DFT results

Calculations on SrPtSi3 in I4mm with r2SCAN+rVV10 yield a top edge of the filled d states of -2.47 eV.
With r2SCAN+rVV10, we obtain for PtZn3Al in P213 a top edge of the filled d states of -2.88 eV.